Formula; Space group; Case; Theory; Remark; Conduction-band effective mass [m0]; measured
VBr2; P-3m1; -; r2SCAN; not the ground state; 1.17; -
W4S7Te; P3m1; -1.5% uniaxial strain along [11-20]; PBE+D3(BJ); doubtful; 0.67; -
BrF3; Cmc2_1; +2% uniaxial strain along [001]; PBEsol+D3; -; 1.64; -
GaS; P6_3mc; +1.12% shear strain between [1-100] and [11-20]; PBE+D3(BJ); doubtful; 0.47; -
Zr2BiLiO6; P4/mmm; -; r2SCAN; -; 0.47; -
TaPb2ScO6; Amm2; -; r2SCAN; doubtful; 0.36; -
GaInCdSe4; I-4; -4.5% biaxial strain in the (110) plane, other dimensions held; GLLB-SC; -; 0.14; -
BaSrHfZrO6; P2/m; at 4 GPa; RPBE; doubtful: the result may have an error that comes from the set-up or the analysis; 0.51; -
AgSbSSe; R3m; -; LDA; doubtful; 0.23; -
Zn2SnSiN4; Pc; -; PBE; -; 0.18; -
Cs3ClBr2; P-6m2; -; r2SCAN; -; 0.41; -
ZnMg3O4; Cmmm; -2.4% uniaxial strain along [010], other dimensions held; PBE; -; 0.31; -
SnZrSr2O6; I4/m; -; rev-vdW-DF2; -; 0.52; -
Ge3Si3N8; Pm; -0.8% biaxial strain in the (010) plane; r2SCAN; -; 0.36; -
ScInN2; P3m1; on the lattice of YScN2; r2SCAN+rVV10; -; 0.56; -
8H-SiC; -; -; PBE+D3; -; 0.38; SiC (α, P63mc): electron mass = 0.6 m_e (averaged effective mass)
Mo2STe3; Imm2; +0.5% biaxial strain in the (010) plane; optB88-vdW; -; 0.66; -
vacancy-ordered double perovskite Rb2SnCl6; Fm-3m; +1.5% uniaxial strain along [110]; AM05; -; 0.56; -
hexagonal La2O2S; -; +1.2% biaxial strain in the (10-10) plane; PBE; doubtful; 1.05; -
GeSi6; R3m; +2% biaxial strain in the (0001) plane, other dimensions held; TPSS; -; 0.28; -
CuKH2O2; C2; -; PW91; -; 0.83; -
SnMgO2; P4/nmm; -; PBE; -; 0.42; -
ScGaN2; P3m1; -; vdW-DF2; -; 0.44; -
ZnSr2S3; Pnma; -; PBE; -; 0.37; -